gaseous Cr(CO)4(NH3), name: amminetetracarbonylchromium by ωB97M-V//ωB97X-D3(BJ) -> weight of Cr-centered 3d orbitals in the relaxed anion's excess-electron orbital 38 %, weight of C-centered 2p orbitals in the relaxed anion's excess-electron orbital 34 %, weight of O-centered 2p orbitals in the relaxed anion's excess-electron orbital 14 %, fraction of the relaxed anion's excess-electron orbital outside the occupied free-atom shells 7 %, root-mean-square orbital radius r_rms of the excess electron (relaxed anion) 1.9 angstrom